DFT results

* orthorhombic Ti<sub>3</sub>ZnN (Cmcm, no. 63): r2SCAN meta-GGA calculated band gap 0.00 eV
* Heusler Fe2TiSn (Fm-3m), (210) surface: r2SCAN meta-GGA work function 3.55 eV
* orthorhombic Cu<sub>2</sub>ZnSiTe<sub>2</sub>Se<sub>2</sub> (Fmm2, no. 42): r2SCAN's bands fitted to HSE06's (with spin-orbit coupling) band gap of the bands used, in HSE06 with spin-orbit coupling 0.86 eV
* GdTiTaO6 (P312): Slack's formula on r2SCAN's elastic constants lattice thermal conductivity at 300 K by Slack's formula 8.7 W/(m K)